Hf4MoCN4 (space group I4mm, tetragonal) by MS0 → atomic volume 11.4 Å3/atom
CoPd5 (space group C2/m) by r2SCAN+SOC → average DOS within approximately ±0.2 eV of the Fermi level 1.006 states/eV per atom, highest spin magnetic moment among all atomic sites 2.313 μB, maximum magnitude of the site-projected orbital moment 0.091 μB